Simulation summary

Crystal & Space group & System & Functional & Remark & Result \\
\hline
Be2 N3 P1 & Cmc21 & Si at the N position (Si_N), site 4a at 0 0.35 0.86 & r²SCAN with HSE06 band edges & further charges may be stable & unpaired electrons (charge +3) 0.00; unpaired electrons (charge +1) 0.00; unpaired electrons (charge 0) 1; unpaired electrons (charge -1) 0.00 \\
Er3 K4 O8 Sc1 & R-3m & N at the O position (N_O), site 18h at 0.16 0.84 0.56 & r²SCAN with HSE06 band edges & - & unpaired electrons (charge +3) 0.00; unpaired electrons (charge +1) 2; unpaired electrons (charge 0) 1; unpaired electrons (charge -1) 0.00 \\
RbGaCr2O8 & C2/m & interstitial O & r²SCAN with HSE06 band edges & further charges may be stable & unpaired electrons (charge +1) 1; unpaired electrons (charge 0) 0.00; unpaired electrons (charge -1) 1 \\
Au3SbS3 & R3c & Au vacancy & r²SCAN with HSE06 band edges & - & unpaired electrons (charge 0) 1; unpaired electrons (charge -1) 0.00 \\
wolframite-type gallium tantalate & - & antisite Ga on the Ta sublattice (Ga_Ta) & r²SCAN with HSE06 band edges & further charges may be stable & unpaired electrons (charge +3) 1; unpaired electrons (charge +2) 0.00; unpaired electrons (charge -1) 1; unpaired electrons (charge -2) 0.00 \\
Be1 Cd3 S4 & I-42m & antisite S on the Cd sublattice (S_Cd), site 2a at 0 0 0 & r²SCAN with HSE06 band edges & further charges may be stable & unpaired electrons (charge +3) 1; unpaired electrons (charge +1) 1; unpaired electrons (charge 0) 0.00; unpaired electrons (charge -1) 1; unpaired electrons (charge -2) 0.00 \\
Au2O(SeO3)2 & Pba2 & interstitial H & r²SCAN+rVV10 with HSE06 band edges & - & unpaired electrons (charge +1) 0.00; unpaired electrons (charge 0) 1; unpaired electrons (charge -1) 2 \\
calcium orthotellurate & P21/c & C at the O position (C_O), site 4e at 0.26 0.73 0.43 & r²SCAN with HSE06 band edges & - & unpaired electrons (charge +4) 0.00; unpaired electrons (charge +2) 0.00; unpaired electrons (charge 0) 0.00; unpaired electrons (charge -1) 1; unpaired electrons (charge -2) 0.00 \\
zinc-blende aluminum phosphide & - & Ti at the Al position (Ti_Al) & r²SCAN with HSE06 band edges & - & unpaired electrons (charge +1) 0.00; unpaired electrons (charge 0) 1; unpaired electrons (charge -1) 2 \\
bulk Janus 2H-molybdenum sulfide selenide & - & Re at the Mo position (Re_Mo) & r²SCAN+rVV10 with HSE06 band edges & - & unpaired electrons (charge +1) 0.00; unpaired electrons (charge 0) 1; unpaired electrons (charge -1) 0.00 \\
Hf2 N2 O1 & I4/mmm & N vacancy (V_N) & r²SCAN with HSE06 band edges & further charges may be stable & unpaired electrons (charge +3) 0.00; unpaired electrons (charge +2) 1; unpaired electrons (charge +1) 0.00 \\
Mg1 O3 Zn2 & Imm2 & N at the O position (N_O), site 4d at 0 0.17 0.75 & r²SCAN with HSE06 band edges & - & unpaired electrons (charge +1) 2; unpaired electrons (charge 0) 1; unpaired electrons (charge -1) 0.00 \\
ordered Mg0.25Cd0.75Te & I-42m & Mg vacancy (V_Mg) & r²SCAN+rVV10 with HSE06 band edges & further charges may be stable & unpaired electrons (charge +2) 0.00; unpaired electrons (charge 0) 0.00; unpaired electrons (charge -1) 1; unpaired electrons (charge -2) 0.00 \\
zinc selenite & Pnma & interstitial Zn (Zn_i) & r²SCAN with HSE06 band edges & further charges may be stable & unpaired electrons (charge +2) 0.00; unpaired electrons (charge +1) 1; unpaired electrons (charge 0) 0.00 \\
BaAgTeF & P4/nmm & V on Ag's site & r²SCAN+rVV10 with HSE06 band edges & - & unpaired electrons (charge +2) 2; unpaired electrons (charge +1) 3; unpaired electrons (charge 0) 4; unpaired electrons (charge -1) 5 \\
gamma-Y2Si2O7 & P21/c & Al on Si's site & r²SCAN with HSE06 band edges & further charges may be stable & unpaired electrons (charge 0) 1; unpaired electrons (charge -1) 0.00 \\